First-principles data

The oxygen interstitial in wurtzite aluminium nitride in P63mc (net spin 0 μB at charge 0 and 1 μB at charge -1) was studied in DD-r²SCAN + one-dimensional multiphonon theory with HSE06 coupling (remark: one charge is never the lowest (negative U); the carrier changes its orbital on the way; one vibration describes it poorly; other routes probably dominate; such values missed their lab check badly, and real capture can be far faster), where its hole capture cross-section σp at room temperature via direct multiphonon emission, defect charge q = -1 before capture equals 4e-20 cm². Sr on Zr's site in monoclinic ZrO2 in P21/c (net spin 1 μB at charge +1 and 0 μB at charge 0) was studied in r²SCAN + one-dimensional multiphonon theory with HSE06 coupling (remark: the same atoms are lower as another defect; the host also self-traps holes; from an extrapolated curve; such values missed their lab check badly, and real capture can be far faster), where its hole capture cross-section σp at room temperature via direct multiphonon emission, defect charge q = 0 before capture equals 9.3e-17 cm². Within HSE06 + one-dimensional multiphonon theory, Al on Ga's site next to interstitial F in InGaZnO4 in P2/m (with its cations ordered, net spin 2 μB at charge +1 and 1 μB at charge 0) (remark: the same atoms are lower as another defect; the carrier changes its orbital on the way; from an extrapolated curve; such values missed their lab check badly, and real capture can be far faster) is found to have a hole capture cross-section σp at room temperature via direct multiphonon emission, defect charge q = 0 before capture of 1.1e-17 cm², a hole capture cross-section σp at 150 K via direct multiphonon emission, defect charge q = 0 before capture of 1.2e-18 cm², a hole capture cross-section σp at 450 K via direct multiphonon emission, defect charge q = 0 before capture of 2.9e-17 cm², a nonradiative hole capture coefficient at room temperature, direct multiphonon emission, for a centre initially in charge state 0 of 9.1e-11 cm³/s and a thermal activation energy of σp near 300 K, hole capture by the defect in charge state 0 of 0.07 eV. Within r²SCAN + one-dimensional multiphonon theory with HSE06 coupling, beryllium at the gallium position complexed with a vacant nitrogen site in α-gallium mononitride (net spin 0 μB at charge +2 and 1 μB at charge +1) (remark: one charge is never the lowest (negative U); from an extrapolated curve; other routes probably dominate; such values missed their lab check badly, and real capture can be far faster) is found to have a σn(T = 300 K) for direct multiphonon capture of an electron at a defect of charge +2 of 6.3e-15 cm². Lead at the zinc position in zinc-blende ZnSe (net spin 1 μB at charge +1 and 0 μB at charge 0) was studied in r²SCAN + one-dimensional multiphonon theory with HSE06 coupling (remark: from an extrapolated curve; other routes probably dominate; such values missed their lab check badly, and real capture can be far faster), where its σn(T = 300 K) for direct multiphonon capture of an electron at a defect of charge +1 equals 4.1e-23 cm². Within HISS + one-dimensional multiphonon theory with HSE06 coupling, a carbon-on-silicon antisite complexed with a vacant silicon site in 4H-carborundum in P63mc (on the hexagonal site of Si and the hexagonal site of Si, net spin 1 μB at charge +1 and 0 μB at charge 0) (remark: the same atoms are lower as another defect; may be a broken-symmetry spin state; the spin is unsure; the carrier changes its orbital on the way; near or past the s-wave limit, so it only shows fast capture; such values missed their lab check badly, and real capture can be far faster) is found to have a hole capture cross-section σp at room temperature via direct multiphonon emission, defect charge q = 0 before capture of 4.6e-14 cm². Within HSE06 + one-dimensional multiphonon theory, C on La's site in hexagonal La2O3 in P-3m1 (net spin 1 μB at charge +2 and 0 μB at charge +1) (remark: the same atoms are lower as another defect; the host also self-traps holes; from an extrapolated curve; such values missed their lab check badly, and real capture can be far faster) is found to have a hole capture cross-section σp at room temperature via direct multiphonon emission, defect charge q = +1 before capture of 2.5e-17 cm², a hole capture cross-section σp at 150 K via direct multiphonon emission, defect charge q = +1 before capture of 4.2e-18 cm², a hole capture cross-section σp at 450 K via direct multiphonon emission, defect charge q = +1 before capture of 5.6e-17 cm², a nonradiative hole capture coefficient at room temperature, direct multiphonon emission, for a centre initially in charge state +1 of 2e-10 cm³/s and a thermal activation energy of σp near 300 K, hole capture by the defect in charge state +1 of 0.06 eV. Vanadium at the germanium position in rutile germanium oxide in P42/mnm (net spin 1 μB at charge 0 and 2 μB at charge -1) was studied in DD-r²SCAN + one-dimensional multiphonon theory with HSE06 coupling (remark: other routes probably dominate; such values missed their lab check badly, and real capture can be far faster), where its σn(T = 300 K) for direct multiphonon capture of an electron at a defect of charge 0 equals 9.9e-23 cm². Within HSE06 + one-dimensional multiphonon theory, nickel at the aluminum position in α-aluminium oxide in R-3c (net spin 1 μB at charge 0 and 2 μB at charge -1) (remark: the carrier changes its orbital on the way; from an extrapolated curve; other routes probably dominate; such values missed their lab check badly, and real capture can be far faster) is found to have a hole capture cross-section σp at room temperature via direct multiphonon emission, defect charge q = -1 before capture of 1.4e-18 cm², a hole capture cross-section σp at 150 K via direct multiphonon emission, defect charge q = -1 before capture of 2.2e-18 cm², a hole capture cross-section σp at 450 K via direct multiphonon emission, defect charge q = -1 before capture of 1.4e-18 cm², a nonradiative hole capture coefficient at room temperature, direct multiphonon emission, for a centre initially in charge state -1 of 1.1e-11 cm³/s and a thermal activation energy of σp near 300 K, hole capture by the defect in charge state -1 of -0.01 eV. Within DD-r²SCAN + one-dimensional multiphonon theory with HSE06 coupling, a vacant tellurium site in zinc-blende cadmium(II) telluride in F-43m (net spin 1 μB at charge +1 and 0 μB at charge 0) (remark: one charge is never the lowest (negative U); one vibration describes it poorly; near or past the s-wave limit, so it only shows fast capture; such values missed their lab check badly, and real capture can be far faster) is found to have a σn(T = 300 K) for direct multiphonon capture of an electron at a defect of charge +1 of 1e-12 cm². Within HISS + one-dimensional multiphonon theory with HSE06 coupling, vanadium at the boron position in cubic boron nitride (net spin 0 μB at charge +2 and 1 μB at charge +1) (remark: depends on where the coupling is taken; such values missed their lab check badly, and real capture can be far faster) is found to have a hole capture cross-section σp at room temperature via direct multiphonon emission, defect charge q = +1 before capture of 1e-23 cm². Within HSE06 + one-dimensional multiphonon theory, a substitutional gold impurity complexed with the oxygen interstitial in diamond cubic elemental silicon (net spin 0 μB at charge +1 and 1 μB at charge 0) (remark: such values missed their lab check badly, and real capture can be far faster) is found to have a hole capture cross-section σp at room temperature via direct multiphonon emission, defect charge q = 0 before capture of 1.7e-15 cm², a hole capture cross-section σp at 150 K via direct multiphonon emission, defect charge q = 0 before capture of 5e-16 cm², a hole capture cross-section σp at 450 K via direct multiphonon emission, defect charge q = 0 before capture of 3.2e-15 cm², a nonradiative hole capture coefficient at room temperature, direct multiphonon emission, for a centre initially in charge state 0 of 2.6e-08 cm³/s and a thermal activation energy of σp near 300 K, hole capture by the defect in charge state 0 of 0.05 eV. An oxygen divacancy in monoclinic hafnium dioxide (on the O site with 4 Hf neighbours at a mean 2.20 Å and the O site with 4 Hf neighbours at a mean 2.20 Å, net spin 0 μB at charge 0 and 1 μB at charge -1, in a metastable form at charge 0) was studied in DD-r²SCAN + one-dimensional multiphonon theory with HSE06 coupling (remark: other routes probably dominate; such values missed their lab check badly, and real capture can be far faster), where its σn(T = 300 K) for direct multiphonon capture of an electron at a defect of charge 0 equals 5.3e-19 cm². Within HISS + one-dimensional multiphonon theory with HSE06 coupling, Mo on Sn's site in rutile SnO2 in P42/mnm (net spin 0 μB at charge +2 and 1 μB at charge +1) (remark: other routes probably dominate; depends on where the coupling is taken; such values missed their lab check badly, and real capture can be far faster) is found to have a hole capture cross-section σp at room temperature via direct multiphonon emission, defect charge q = +1 before capture of 2.1e-21 cm². Within HSE06 + one-dimensional multiphonon theory, a vacant oxygen site complexed with the hydrogen interstitial in α-quartz silicon(IV) oxide (net spin 1 μB at charge 0 and 0 μB at charge -1, in a metastable form at charge 0) (remark: one charge is never the lowest (negative U); one vibration describes it poorly; near or past the s-wave limit, so it only shows fast capture; such values missed their lab check badly, and real capture can be far faster) is found to have a σn(T = 300 K) for direct multiphonon capture of an electron at a defect of charge 0 of 8.5e-13 cm², a σn(T = 150 K) for direct multiphonon capture of an electron at a defect of charge 0 of 1.2e-12 cm², a σn(T = 450 K) for direct multiphonon capture of an electron at a defect of charge 0 of 6.5e-13 cm², a direct multiphonon rate coefficient for electron capture at room temperature into the defect with initial charge q = 0 of 1.4e-05 cm³/s and an Ea of the electron capture cross section around 300 K, defect initially in charge state 0 of -0.02 eV. Interstitial oxygen in magnesium monoxide in Fm-3m (net spin 1 μB at charge -1 and 0 μB at charge -2) was studied in HSE06 + one-dimensional multiphonon theory (remark: one charge is never the lowest (negative U); the carrier changes its orbital on the way; one vibration describes it poorly; such values missed their lab check badly, and real capture can be far faster), where its σn(T = 300 K) for direct multiphonon capture of an electron at a defect of charge -1 equals 3.7e-21 cm², its σn(T = 150 K) for direct multiphonon capture of an electron at a defect of charge -1 equals 1.6e-22 cm², its σn(T = 450 K) for direct multiphonon capture of an electron at a defect of charge -1 equals 1.9e-20 cm², its direct multiphonon rate coefficient for electron capture at room temperature into the defect with initial charge q = -1 equals 7.2e-14 cm³/s and its Ea of the electron capture cross section around 300 K, defect initially in charge state -1 equals 0.11 eV.